PBEsol run on MnBi2S4, two-dimensional (2D) nanosheet, +0.5% in-plane biaxial strain finished: electron affinity (EA) = 4.75 eV